First-principles data

Compound	Space group	Functional	Result
Cu3Ga4	C2/m, no. 12	r2SCAN	mean Bader charge on copper atoms -0.29 e; mean Bader charge on gallium atoms 0.22 e
antiferrodistortive strontium titanate	-	r2SCAN	mean Bader charge on strontium atoms 1.63 e; mean Bader charge on titanium atoms 2.34 e; mean Bader charge on oxygen atoms -1.32 e
VRuPt2	P4/mmm, no. 123	r2SCAN	mean Bader charge on vanadium atoms 1.34 e; mean Bader charge on ruthenium atoms -0.02 e; mean Bader charge on platinum atoms -0.66 e
ZnSnBr4	C2/c, no. 15	r2SCAN+rVV10	mean Bader charge on zinc atoms 1.02 e; mean Bader charge on tin atoms 1.20 e; mean Bader charge on bromine atoms -0.56 e
Zr6RuPd	I4/mmm, no. 139	r2SCAN	mean Bader charge on zirconium atoms 0.60 e; mean Bader charge on ruthenium atoms -1.81 e; mean Bader charge on palladium atoms -1.51 e
Fe2RuPt8	C2/m, no. 12	r2SCAN	mean Bader charge on iron atoms 0.97 e; mean Bader charge on ruthenium atoms 0.56 e; mean Bader charge on platinum atoms -0.31 e
NaCdCl3	R-3, no. 148	r2SCAN+rVV10	mean Bader charge on sodium atoms 0.88 e; mean Bader charge on cadmium atoms 1.23 e; mean Bader charge on chlorine atoms -0.71 e
BaAg2GaF8	P-1	r2SCAN	mean Bader charge on silver atoms 1.05 e; mean Bader charge on barium atoms 1.74 e; mean Bader charge on gallium atoms 2.19 e; mean Bader charge on fluorine atoms -0.75 e
Zr3Ni3Zn	Cmcm, no. 63	r2SCAN	mean Bader charge on zirconium atoms 1.40 e; mean Bader charge on nickel atoms -1.28 e; mean Bader charge on zinc atoms -0.35 e
La3Pd4Ga4	Immm	r2SCAN	mean Bader charge on lanthanum atoms 1.47 e; mean Bader charge on palladium atoms -1.08 e; mean Bader charge on gallium atoms -0.02 e
SmCuPb	P63/mmc, no. 194	r2SCAN	mean Bader charge on samarium atoms 1.52 e; mean Bader charge on copper atoms -0.41 e; mean Bader charge on lead atoms -1.11 e
Cs2NaGeSb2	Ibam	r2SCAN+rVV10	mean Bader charge on cesium atoms 0.67 e; mean Bader charge on sodium atoms 0.78 e; mean Bader charge on germanium atoms -0.02 e; mean Bader charge on antimony atoms -1.05 e
Au4ZnSn	P2/m, no. 10	r2SCAN	mean Bader charge on gold atoms -0.37 e; mean Bader charge on zinc atoms 0.68 e; mean Bader charge on tin atoms 0.81 e
Ca2Ir3Ge5	Ibam	r2SCAN	mean Bader charge on calcium atoms 1.42 e; mean Bader charge on iridium atoms -1.11 e; mean Bader charge on germanium atoms 0.10 e
Li2Mg2NiRhIn2	P-4m2, no. 115	r2SCAN	mean Bader charge on lithium atoms 0.84 e; mean Bader charge on magnesium atoms 1.50 e; mean Bader charge on nickel atoms -1.42 e; mean Bader charge on rhodium atoms -2.07 e; mean Bader charge on indium atoms -0.60 e
Ti5PdIn4	P4/mmm, no. 123	r2SCAN	mean Bader charge on titanium atoms 0.96 e; mean Bader charge on palladium atoms -1.39 e; mean Bader charge on indium atoms -0.86 e
TlHIF7	P-1, no. 2	r2SCAN	mean Bader charge on thallium atoms 0.94 e; mean Bader charge on hydrogen atoms 0.74 e; mean Bader charge on iodine atoms 3.19 e; mean Bader charge on fluorine atoms -0.70 e
MnPt14Ga	Amm2, no. 38	r2SCAN	mean Bader charge on manganese atoms 1.07 e; mean Bader charge on platinum atoms -0.14 e; mean Bader charge on gallium atoms 0.86 e
Na2SrZn2S4	C2/m, no. 12	r2SCAN	mean Bader charge on sodium atoms 0.87 e; mean Bader charge on strontium atoms 1.51 e; mean Bader charge on zinc atoms 0.91 e; mean Bader charge on sulfur atoms -1.27 e
La2NiGe	P21/m	r2SCAN	mean Bader charge on lanthanum atoms 1.23 e; mean Bader charge on nickel atoms -1.08 e; mean Bader charge on germanium atoms -1.38 e
diselenium pentoxide	P21/c, no. 14	r2SCAN+rVV10	mean Bader charge on selenium atoms 2.52 e; mean Bader charge on oxygen atoms -1.01 e
NaTiSn(PO4)3	R3c, no. 161	r2SCAN	mean Bader charge on sodium atoms 0.91 e; mean Bader charge on titanium atoms 2.48 e; mean Bader charge on tin atoms 2.80 e; mean Bader charge on phosphorus atoms 3.92 e; mean Bader charge on oxygen atoms -1.50 e
VNiIr2	R-3m	r2SCAN	mean Bader charge on vanadium atoms 1.35 e; mean Bader charge on nickel atoms -0.05 e; mean Bader charge on iridium atoms -0.65 e
YbPb2P2	R-3m	r2SCAN+rVV10	mean Bader charge on ytterbium atoms 1.48 e; mean Bader charge on lead atoms 0.53 e; mean Bader charge on phosphorus atoms -1.27 e
BaZn2In2	I4/mmm, no. 139	r2SCAN	mean Bader charge on barium atoms 1.22 e; mean Bader charge on zinc atoms -0.38 e; mean Bader charge on indium atoms -0.23 e
La2Ir2Al	C2/c, no. 15	r2SCAN	mean Bader charge on lanthanum atoms 1.39 e; mean Bader charge on iridium atoms -2.05 e; mean Bader charge on aluminum atoms 1.32 e
Sc4CoGa3	P4/mmm, no. 123	r2SCAN	mean Bader charge on scandium atoms 1.41 e; mean Bader charge on cobalt atoms -1.53 e; mean Bader charge on gallium atoms -1.37 e
La4PdCu3	Pmm2	r2SCAN	mean Bader charge on lanthanum atoms 1.20 e; mean Bader charge on palladium atoms -1.46 e; mean Bader charge on copper atoms -1.11 e
SrAlGeH	P3m1, no. 156	r2SCAN	mean Bader charge on strontium atoms 1.43 e; mean Bader charge on aluminum atoms 1.82 e; mean Bader charge on germanium atoms -2.39 e; mean Bader charge on hydrogen atoms -0.86 e
FeAsSe	P21, no. 4	r2SCAN	mean Bader charge on iron atoms 0.44 e; mean Bader charge on arsenic atoms -0.04 e; mean Bader charge on selenium atoms -0.40 e
LaAuO3	Pbcm, no. 57	r2SCAN	mean Bader charge on lanthanum atoms 2.20 e; mean Bader charge on gold atoms 1.11 e; mean Bader charge on oxygen atoms -1.10 e
Rh2Zn2Al7	C2/m, no. 12	r2SCAN	mean Bader charge on rhodium atoms -3.84 e; mean Bader charge on zinc atoms -0.59 e; mean Bader charge on aluminum atoms 1.27 e